compound & space group & functional & bulk modulus [GPa] \\
\hline
Ti2TaRe & Fm-3m & GGA-PBEsol & 198 \\
Co2Ga3 & P-3m1 & r²SCAN & 141 \\